crystal, symmetry, case, method, remark, isotropic hyperfine parameter a(⁶⁹Ga) [MHz], ⁶⁹Ga anisotropic hyperfine parameter b (A∥ = a + 2b) [MHz]
wurtzite gallium nitride, "P6_3mc, hexagonal", "vacancy–fluorine defect pair (V_Ga–F_N), charge +1, spin 1, about Cs symmetry, nucleus: Ga with 4 N at 1.87 to 1.98 Å, 4.68 Å from the atom with the most spin", HSE, the ground state is unsure; the isotropic part lacks core polarization, -10.4, 0.75
β-gallium oxide, "C2/m, monoclinic", "iron substituting for gallium (Fe_Ga), charge 0, spin 5/2, on the Ga site with 6 O at a mean 2.00 Å, about Cs symmetry, nucleus: Ga with 6 O at 1.94 to 2.07 Å, 3.05 Å from the atom with the most spin, mean of 2 alike", PBEsol on HSE06 geometries, the isotropic part lacks core polarization, 7.08, 0.76